−2%-strained Pd(100) surface at 530 K under an incident Pd flux of 0.5 ML/s by PBE barriers and bonds in kinetic Monte Carlo → log10 of the islands per cm² 12.03, seed left bare at 1 ML 3.65 %